Simulation summary

Formula	Symmetry	Functional	Electron effective mass at 29° from [101] [m_e]	Electron effective mass along [010] [m_e]	Electron effective mass at 9° from [101̄] [m_e]
Cs₂Na₃InO₄	P2₁/c	DFT (r2SCAN)	0.35	0.38	0.40